DFT results

Calculations on a KErTe$_2$ (0001) (R$\bar{3}$m)/InSe (0001) (P$\bar{6}$m2) heterostructure with r²SCAN+rVV10 with HSE06 band edges (remark: 4f levels left out) yield a valence-band offset (KErTe$_2$ minus InSe) of 1.51 eV and a conduction-band offset (KErTe$_2$ minus InSe) of 2.06 eV.
With r²SCAN+rVV10 with dielectric-dependent hybrid r²SCAN band edges, we obtain for a ZnGeAs$_2$ (100) (I$\bar{4}$2d)/AlP (100) (F$\bar{4}$3m) heterostructure, coincidence cell 2 (remark: not checked against measurements) a valence-band offset (ZnGeAs$_2$ minus AlP) of 1.28 eV and a conduction-band offset (ZnGeAs$_2$ minus AlP) of -0.29 eV.
Calculations on an InGaSb$_2$ (001) (P$\bar{4}$m2) [zincblende (100)]/AgInTe$_2$ (001) (I$\bar{4}$2d) heterostructure, coincidence cell 4 with r²SCAN+rVV10 with dielectric-dependent hybrid r²SCAN band edges (remark: not checked against measurements) yield a valence-band offset (InGaSb$_2$ minus AgInTe$_2$) of 0.33 eV and a conduction-band offset (InGaSb$_2$ minus AgInTe$_2$) of -0.54 eV.
Calculations on a KO (010) (Cmce)/MgO (100) (Fm$\bar{3}$m) heterostructure with r²SCAN+rVV10 with HSE06 band edges yield a valence-band offset (KO minus MgO) of 1.14 eV and a conduction-band offset (KO minus MgO) of -1.31 eV.
Calculations on a ZnTiO$_3$ (0001) (R$\bar{3}$)/Bi$_2$GeTe$_4$ (0001) (R$\bar{3}$m) heterostructure with r²SCAN+rVV10 with HSE06 band edges yield a valence-band offset (ZnTiO$_3$ minus Bi$_2$GeTe$_4$) of -1.44 eV.
With r²SCAN+rVV10 with HSE06 band edges, we obtain for a Ta$_3$N$_5$ (110) (Cmcm)/WSe$_2$ (0001) (P6$_3$/mmc) heterostructure a valence-band offset (Ta$_3$N$_5$ minus WSe$_2$) of -0.72 eV and a conduction-band offset (Ta$_3$N$_5$ minus WSe$_2$) of 0.10 eV.
With r²SCAN+rVV10 with HSE06 band edges, we obtain for F-43m GaSb(110) on P-4m2 InGaAs2(100) [zincblende (110)] (remark: not checked against measurements) a valence-band offset (GaSb minus InGaAs$_2$) of 0.55 eV and a conduction-band offset (GaSb minus InGaAs$_2$) of 0.61 eV.
Calculations on Pnma LaYO3(001) on F-43m ZnTe(110) with r²SCAN+rVV10 with HSE06 band edges yield a valence-band offset (LaYO$_3$ minus ZnTe) of -2.01 eV and a conduction-band offset (LaYO$_3$ minus ZnTe) of 2.31 eV.
With r²SCAN+rVV10, we obtain for a CuInS$_2$ (110) (I$\bar{4}$2d)/CuBr (110) (F$\bar{4}$3m) heterostructure (remark: not checked against measurements) a valence-band offset (CuInS$_2$ minus CuBr) of -0.36 eV and a conduction-band offset (CuInS$_2$ minus CuBr) of -0.87 eV.
With r²SCAN+rVV10 with HSE06 band edges, we obtain for an AlSb (110) (F$\bar{4}$3m)/CuAlTe$_2$ (110) (I$\bar{4}$2d) heterostructure, coincidence cell 2 (remark: this method missed its lab check) a valence-band offset (AlSb minus CuAlTe$_2$) of 0.37 eV and a conduction-band offset (AlSb minus CuAlTe$_2$) of -0.19 eV.
Calculations on a Zn$_2$SnO$_4$ (001) (Imma) [spinel (100)]/YInO$_3$ (10$\bar{1}$0) (P6$_3$cm) heterostructure with r²SCAN+rVV10 with HSE06 band edges yield a valence-band offset (Zn$_2$SnO$_4$ minus YInO$_3$) of 0.10 eV and a conduction-band offset (Zn$_2$SnO$_4$ minus YInO$_3$) of -0.66 eV.
Calculations on a CdSe (110) (F$\bar{4}$3m)/CaO (100) (Fm$\bar{3}$m) heterostructure with r²SCAN+rVV10 with HSE06 band edges yield a valence-band offset (CdSe minus CaO) of 0.61 eV and a conduction-band offset (CdSe minus CaO) of -3.31 eV.
With r²SCAN+rVV10 with HSE06 band edges, we obtain for a Mg$_2$SiO$_4$ (101) (Pnma)/Cu$_2$CdGeSe$_4$ (001) (I$\bar{4}$2m) heterostructure a valence-band offset (Mg$_2$SiO$_4$ minus Cu$_2$CdGeSe$_4$) of -1.97 eV and a conduction-band offset (Mg$_2$SiO$_4$ minus Cu$_2$CdGeSe$_4$) of 3.98 eV.
Calculations on an AlP (100) (F$\bar{4}$3m)/ZnSnP$_2$ (100) (I$\bar{4}$2d) heterostructure, coincidence cell 3 with HSE06 (remark: not checked against measurements) yield a valence-band offset (AlP minus ZnSnP$_2$) of -0.75 eV and a conduction-band offset (AlP minus ZnSnP$_2$) of -0.21 eV.
With HSE06, we obtain for an InP (110) (F$\bar{4}$3m)/InGaP$_2$ (100) (P$\bar{4}$m2) [zincblende (110)] heterostructure, coincidence cell 3 (remark: this method missed its lab check) a valence-band offset (InP minus InGaP$_2$) of -0.03 eV and a conduction-band offset (InP minus InGaP$_2$) of -0.44 eV.
With HSE06, we obtain for an AlP (110) (F$\bar{4}$3m)/InGaP$_2$ (100) (P$\bar{4}$m2) [zincblende (110)] heterostructure, coincidence cell 3 (remark: this method missed its lab check) a valence-band offset (AlP minus InGaP$_2$) of -0.81 eV and a conduction-band offset (AlP minus InGaP$_2$) of -0.34 eV.
Calculations on an AlInP$_2$ (112) (P$\bar{4}$m2) [zincblende (110)]/CuInS$_2$ (110) (I$\bar{4}$2d) heterostructure, coincidence cell 2 with r²SCAN+rVV10 with HSE06 band edges (remark: not checked against measurements) yield a valence-band offset (AlInP$_2$ minus CuInS$_2$) of 0.00 eV and a conduction-band offset (AlInP$_2$ minus CuInS$_2$) of 0.99 eV.
Calculations on a ZnTe (110) (F$\bar{4}$3m)/GeSe (001) (Pnma) heterostructure with r²SCAN+rVV10 with HSE06 band edges yield a valence-band offset (ZnTe minus GeSe) of -0.44 eV and a conduction-band offset (ZnTe minus GeSe) of 0.26 eV.
With r²SCAN+rVV10 with HSE06 band edges, we obtain for R-3m RbLaS2(10-14) on P-3m1 PtS2(0001) a valence-band offset (RbLaS$_2$ minus PtS$_2$) of -0.11 eV and a conduction-band offset (RbLaS$_2$ minus PtS$_2$) of 2.12 eV.
With r²SCAN+rVV10 with HSE06 band edges, we obtain for a SrS (100) (Fm$\bar{3}$m)/InGaZnO$_4$ (11$\bar{2}$0) (R3m) heterostructure a valence-band offset (SrS minus InGaZnO$_4$) of 0.84 eV and a conduction-band offset (SrS minus InGaZnO$_4$) of 1.27 eV.
With r²SCAN+rVV10 with HSE06 band edges, we obtain for an AgScO$_2$ (0001) (R$\bar{3}$m)/BaBiO$_3$ (20$\bar{1}$) (C2/m) heterostructure a valence-band offset (AgScO$_2$ minus BaBiO$_3$) of -0.63 eV and a conduction-band offset (AgScO$_2$ minus BaBiO$_3$) of 2.30 eV.
With r²SCAN+rVV10 with HSE06 band edges, we obtain for Fd-3m Si(110) on F-43m AlP(110) a valence-band offset (Si minus AlP) of 1.13 eV. When the interface of AlP with Si is measured, the valence band offset is 1.35 eV (Si's edge is the higher).
With r²SCAN+rVV10 with HSE06 band edges, we obtain for a KLuS$_2$ (10$\bar{1}$4) (R$\bar{3}$m)/TeO$_3$ (01$\bar{1}$2) (R$\bar{3}$c) heterostructure a valence-band offset (KLuS$_2$ minus TeO$_3$) of 1.75 eV and a conduction-band offset (KLuS$_2$ minus TeO$_3$) of 1.88 eV.
Calculations on a NiO (100) (Fm$\bar{3}$m)/Sr$_3$As$_4$ (110) (Fdd2) heterostructure with r²SCAN+rVV10 with HSE06 band edges yield a valence-band offset (NiO minus Sr$_3$As$_4$) of -1.65 eV and a conduction-band offset (NiO minus Sr$_3$As$_4$) of 1.84 eV.
With HSE06, we obtain for a MgGeAs$_2$ (110) (I$\bar{4}$2d)/MgGeP$_2$ (110) (I$\bar{4}$2d) heterostructure (remark: not checked against measurements) a valence-band offset (MgGeAs$_2$ minus MgGeP$_2$) of 0.46 eV and a conduction-band offset (MgGeAs$_2$ minus MgGeP$_2$) of -0.09 eV.
Calculations on a ZnSe (100) (F$\bar{4}$3m)/AlAs (100) (F$\bar{4}$3m) heterostructure, coincidence cell 2 with r²SCAN+rVV10 yield a valence-band offset (ZnSe minus AlAs) of -0.02 eV. In the lab, the interface of ZnSe with AlAs shows a valence band offset of 0.4 eV (AlAs's edge is the higher).
With HSE06, we obtain for an InGaAs$_2$ (100) (P$\bar{4}$m2) [zincblende (110)]/CdSnAs$_2$ (110) (I$\bar{4}$2d) heterostructure (remark: not checked against measurements) a valence-band offset (InGaAs$_2$ minus CdSnAs$_2$) of -0.03 eV and a conduction-band offset (InGaAs$_2$ minus CdSnAs$_2$) of 0.37 eV.
Calculations on a CuInTe$_2$ (001) (I$\bar{4}$2d)/ZnCl$_2$ (010) (Pna2$_1$) heterostructure with r²SCAN+rVV10 with HSE06 band edges yield a valence-band offset (CuInTe$_2$ minus ZnCl$_2$) of 2.64 eV and a conduction-band offset (CuInTe$_2$ minus ZnCl$_2$) of -2.10 eV.
Calculations on an AlInAs$_2$ (001) (P$\bar{4}$m2) [zincblende (100)]/ZnSe (100) (F$\bar{4}$3m) heterostructure, coincidence cell 2 with r²SCAN+rVV10 (remark: not checked against measurements) yield a valence-band offset (AlInAs$_2$ minus ZnSe) of 0.34 eV and a conduction-band offset (AlInAs$_2$ minus ZnSe) of -0.30 eV.
Calculations on an AlInP$_2$ (001) (P$\bar{4}$m2) [zincblende (100)]/BeTe (100) (F$\bar{4}$3m) heterostructure, coincidence cell 2 with r²SCAN+rVV10 (remark: not checked against measurements) yield a valence-band offset (AlInP$_2$ minus BeTe) of -0.81 eV and a conduction-band offset (AlInP$_2$ minus BeTe) of -1.04 eV.
Calculations on a ZrS$_3$ (001) (P2$_1$/m)/ZrS$_2$ (0001) (P$\bar{3}$m1) heterostructure with r²SCAN+rVV10 with HSE06 band edges yield a valence-band offset (ZrS$_3$ minus ZrS$_2$) of 0.06 eV and a conduction-band offset (ZrS$_3$ minus ZrS$_2$) of 0.35 eV.
With r²SCAN+rVV10 with HSE06 band edges, we obtain for P-3m1 Pr2O3(0001) on R-3m RbErO2(0001) (remark: 4f levels left out) a valence-band offset (Pr$_2$O$_3$ minus RbErO$_2$) of -3.62 eV and a conduction-band offset (Pr$_2$O$_3$ minus RbErO$_2$) of -3.51 eV.